Computed values

Task: estimate the DFT-HSE06 result for a sheet of SnSSe.
Answer: calculated electronic band gap 0.81 eV

Task: estimate the DFT-PBEsol result for Ti3Co3Ge2Si [P-6] (remark: doubtful: it includes the strain energy of another functional's geometry).
Answer: formation energy -0.72 eV/atom

Task: estimate the WC result for La2NiSiTe6 [P4/mmm, no. 123].
Answer: formation energy -0.50 eV/atom

Task: estimate the DFT-PBEsol result for Nb2ZrSiO8 [Pmm2, no. 25] (remark: doubtful).
Answer: electronic density of states near the Fermi level (within about 0.4 eV) 0.447 states/eV per atom

Q: What does LAK give for CdPbS2 (cadmium lead sulfide) [P4/mmm, no. 123]?
A: The electronic density of states near the Fermi level (within about 0.4 eV) is 0.166 states/eV per atom.

Q: What does MACE-MPA-0 (machine-learned potential) give for ZnSeO4 [Pnma]?
A: The formation energy is -1.06 eV/atom.
Measurements on ZnSeO4 (phase not stated) find a formation enthalpy of -674 kJ/mol, or -1.16 eV/atom.

Task: estimate the PBE+U result for Eu3GaAl2Si3 [P63/mmc].
Answer: length of lattice vector a 4.231 Å and c lattice constant 27.48 Å

Q: What does DFT-PBEsol give for Pt3PdGeSi3 [Pm, no. 6] (-0.5% biaxial strain in the (100) plane)?
A: The electronic density of states near the Fermi level (within about 0.2 eV) is 0.238 states/eV per atom, the E(ε) − E(0) is 0.572 meV per atom and the average in-plane stress (tensile positive) is -1.270 GPa.

Q: What does Stillinger-Weber (force field) give for HgZn5Te6 (mercury zinc telluride) [Cm, no. 8]?
A: The atomic volume is 29.2 Å³/atom.

Q: What does PET-OMat-S (machine-learned potential) give for TiWO5 (titanium tungsten oxide) [Pm, no. 6] (-1% biaxial strain in the (001) plane)?
A: The E(ε) − E(0) is 3.678 meV per atom and the average in-plane stress (tensile positive) is -4.822 GPa.

Task: estimate the DFT-PBEsol result for Ga3Al2As3Sb2 [I-4m2, no. 119] (at 1.5 GPa).
Answer: atomic volume 25.1 Å³/atom

Task: estimate the DFT-PBEsol result for MgPb intermetallic [Pmma, no. 51] (-1.5% biaxial strain in the (001) plane).
Answer: length of lattice vector a 5.254 Å, lattice constant b 3.491 Å, c lattice constant 5.393 Å, crystal density 7.772 g/cc, mean nearest-neighbour distance 3.155 Å and d_min(Mg–first shell) 3.155 Å

Q: What does DFT-r2SCAN give for BaCu2Se2 (barium copper selenide) [I4/mmm, no. 139]?
A: The bulk modulus B is 62 GPa.

Q: What does PET-MAD-S 1.6 (machine-learned potential) give for PbSi3C4 [Pmm2, no. 25]?
A: The atomic volume is 12.1 Å³/atom.

Q: What does PET-OMAD-S+D3(BJ) (machine-learned potential) give for GaNbS4 (gallium niobium sulfide) [P2/m, no. 10]?
A: The G_Hill is 30.37 GPa and the polycrystalline Young's modulus (Hill) is 75.98 GPa.

Task: estimate the PET-MAD-S 1.6 (machine-learned potential) result for ZrGe2N4 [R3m, no. 160].
Answer: bulk modulus B 198 GPa

Task: estimate the DFT-r2SCAN result for an ultrathin sheet of TaSSe (+4% biaxial strain in its plane).
Answer: electronic density of states near the Fermi level (within about 0.2 eV) 0.872 states/eV per atom, E(ε) − E(0) 48.19 meV per atom and avg. in-plane σ_2D (tension > 0) 5.298 N/m

Q: What does DFT-r2SCAN give for Fe2S3 (iron sulfide) [R-3c, no. 167] (+1.5% uniaxial strain along [0001])?
A: The E(ε) − E(0) is 1.845 meV per atom and the applied uniaxial stress (σ > 0 for tension) is 2.447 GPa.

Q: What does DFT-PBEsol give for LaCoO3 [Imma] (-4.5% biaxial strain in the (010) plane)?
A: The longest Co bond length in the first coordination shell is 2.017 Å and the strain along the (010) plane normal is 5.618 %.

Task: estimate the GFN1-xTB (tight binding) result for Ga2PAs [Pmn21, no. 31] (on the lattice of In2PAs).
Answer: G_Hill 25.20 GPa, polycrystalline Young's modulus (Hill) 57.99 GPa, Hill-averaged Poisson ratio 0.151, longitudinal acoustic velocity (polycrystalline average) 4.049 km s⁻¹, polycrystalline transverse sound velocity 2.597 km s⁻¹ and θ_D^el 282.2 K

Q: What does DFT-r2SCAN give for CoAgNi intermetallic [P3m1, no. 156] (-1.5% uniaxial strain along [0001]) (remark: doubtful)?
A: The electronic density of states near the Fermi level (within about 0.4 eV) is 0.919 states/eV per atom and the highest spin magnetic moment among all atomic sites is 1.961 μB.

Task: estimate the TPSS result for Ir5Ni intermetallic [P-6m2, no. 187].
Answer: electronic density of states near the Fermi level (within about 0.2 eV) 1.310 states/eV per atom

Task: estimate the PET-OMat-S (machine-learned potential) result for SnSiC2 [P-4m2, no. 115] (+0.5% biaxial strain in the (100) plane).
Answer: E(ε) − E(0) 0.794 meV per atom and average in-plane stress (tensile positive) 1.927 GPa

Q: What does DFT-PBEsol give for FeCoO2 (iron cobalt oxide) [P4/mmm, no. 123] (remark: not the ground state)?
A: The atomic volume is 9.4 Å³/atom.